First-principles data

- gaseous TaH2Cl, name: chlorodihydridotantalum: CCSD(T)//ωB97X-D3(BJ) (remark: not checked against measurements) vertical ionization energy 8.02 eV, adiabatic ionization energy 7.76 eV, vertical electron affinity 0.90 eV
- gaseous Se(OEt), name: ethoxoselenium: PBE0-D3(BJ)//ωB97X-D3(BJ) (remark: not checked against measurements) vertical ionization energy 8.69 eV, adiabatic ionization energy 8.49 eV, vertical electron affinity 1.50 eV, adiabatic electron affinity 1.76 eV, anion vertical detachment energy 1.89 eV
- gaseous As(NH2), name: amidoarsenic: CCSD(T)//ωB97X-D3(BJ) (remark: not checked against measurements; a ground state's spin is unsure) vertical ionization energy 7.77 eV, adiabatic ionization energy 7.49 eV, vertical electron affinity 0.64 eV, adiabatic electron affinity 0.71 eV
- gaseous AlF3(SMe2), name: (dimethyl sulfide)trifluoroaluminium: r2SCAN-D4//ωB97X-D3(BJ) (remark: not checked against measurements) vertical ionization energy 10.63 eV, adiabatic ionization energy (the cation is in loosely held pieces) 9.43 eV, adiabatic electron affinity (the anion is in loosely held pieces) 1.00 eV, anion vertical detachment energy (the anion is in loosely held pieces) 4.32 eV
- gaseous In(allyl), name: (allyl)indium: ωB97M-V//ωB97X-D3(BJ) (remark: not checked against measurements; a structure keeps a stray imaginary mode) vertical ionization energy 7.46 eV, adiabatic ionization energy 6.89 eV, vertical electron affinity 0.09 eV, adiabatic electron affinity 0.15 eV
- gaseous MoOFCl, name: chlorofluorooxomolybdenum: CCSD(T)//ωB97X-D3(BJ) (remark: not checked against measurements) vertical ionization energy 9.65 eV, adiabatic ionization energy 9.38 eV, vertical electron affinity 1.81 eV, adiabatic electron affinity 1.94 eV, anion vertical detachment energy 1.98 eV
- gaseous NbCl4(NHMe), name: tetrachloro(methylamido)niobium: ωB97M-V//ωB97X-D3(BJ) (remark: not checked against measurements) vertical ionization energy 10.06 eV, vertical electron affinity 2.59 eV, adiabatic electron affinity 2.99 eV, anion vertical detachment energy 3.24 eV
- gaseous Si(NMe2)2, name: bis(dimethylamido)silicon: r2SCAN-D4//ωB97X-D3(BJ) (remark: not checked against measurements) vertical ionization energy 7.37 eV, adiabatic ionization energy 7.23 eV
- gaseous InH2(iPr), name: dihydrido(isopropyl)indium: CCSD(T)//ωB97X-D3(BJ) (remark: not checked against measurements) vertical ionization energy 8.91 eV, adiabatic ionization energy 7.89 eV, vertical electron affinity 0.23 eV, adiabatic electron affinity 0.55 eV, anion vertical detachment energy 1.16 eV
- gaseous CoCl2(PH3), name: dichloro(phosphine)cobalt: B2GP-PLYP-D3(BJ)//ωB97X-D3(BJ) (remark: not checked against measurements) vertical ionization energy 9.48 eV, vertical electron affinity 2.20 eV, adiabatic electron affinity 2.48 eV, anion vertical detachment energy 2.82 eV
- gaseous SiOCl(OH), name: chloro(hydroxo)oxosilicon: B2GP-PLYP-D3(BJ)//ωB97X-D3(BJ) (remark: not checked against measurements) vertical ionization energy 11.21 eV, adiabatic ionization energy 10.58 eV, vertical electron affinity 0.14 eV, adiabatic electron affinity 1.19 eV, anion vertical detachment energy 2.56 eV
- gaseous PtF6, name: platinum hexafluoride: r2SCAN-D4//ωB97X-D3(BJ) (remark: not checked against measurements; includes a large, rough spin-orbit shift) vertical ionization energy 12.86 eV